Simulation summary

r2SCAN+U run on SrMn4(PO4)6 (space group P21) finished: calculated minimum direct band gap = 1.86 eV
r2SCAN meta-GGA run on Y2Co14B (space group P42/mnm) finished: formation energy from the elements = -0.12 eV/atom
r2SCAN meta-GGA run on Si20S39 (space group P1) finished: r2SCAN high-frequency relative permittivity = 5.10
HSE06+D3 run on Y2Mg2NiCuBi4 (space group R3m) finished: ρ_calc = 8.36 g cm⁻³, signed distance to the hull of all other phases (positive above) = 16 meV/atom
r2SCAN meta-GGA run on WRu3 (space group P63/mmc), (10-10)-oriented surface finished: work function = 4.76 eV
r2SCAN+rVV10 run on MoSeS (space group P-3m1), (0001)-oriented surface finished: IP = 6.02 eV
r2SCANh run on Sr4YBiSe4 (space group I4/m) finished: formation energy from the elements = -2.11 eV/atom
r2SCAN+rVV10 run on NeSF6 (space group Cmcm) finished: ρ_calc = 2.64 g cm⁻³, cohesive energy of the solid = 2.77 eV/atom
r2SCAN meta-GGA run on BaScO2F (space group P4/mmm) finished: ρ_calc = 5.37 g cm⁻³, signed distance to the hull of all other phases (positive above) = 75 meV/atom, cohesive energy of the solid = 6.24 eV/atom
r2SCAN+U run on K2BaV2(PO4)4 (space group C2/m) finished: cell volume per atom = 13.9 Å³ per atom
G0W0 with spin-orbit coupling run on BaHfW2O6 (space group Amm2) finished: calculated band gap Eg = 2.09 eV
r2SCAN meta-GGA run on Nd2MoTe4O14 (space group P-1) finished: ρ_calc = 5.49 g cm⁻³, signed distance to the hull of all other phases (positive above) = 4 meV/atom
r2SCAN meta-GGA run on Hf4Os7Ge6 (space group Im-3m) finished: shear modulus of elasticity = 136 GPa, E = 341 GPa
r2SCAN+rVV10 run on LaTeBr (space group Pnma) finished: bulk elastic modulus = 34 GPa
r2SCAN meta-GGA run on ilmenite AgSbO3 finished: formation energy from the elements = -1.13 eV/atom
r2SCAN meta-GGA run on Nd(HF)(BF4)2F (space group P21/m), neutral missing B atom (remark: 4f moments left out) finished: change in total supercell magnetisation on introducing a vacancy = 1 μB